DFT results

When an ordered monolayer of the phosphonic acid C12H27O3P (R-PO(OH)2 → RPO3H* + ½ H2, R = dodecyl) on clean Ni(111) (areal density 4.81 nm⁻², 1-molecule supercell) is calculated with rev-vdW-DF2 (remark: not checked against measurements; uncertain by about 0.2 μB), the ΔM_spin of the FM slab upon adsorption is 0.2 μB per molecule.